Calculated properties

RPBE at r2SCAN's lattice predicts that the C–B complex (C_i–B_Si) in 4H-SiC [P63mc] (polytype 4H, total charge Q = +1, local symmetry Cs) has a shortest B–C bond length at the defect of 1.463 Å.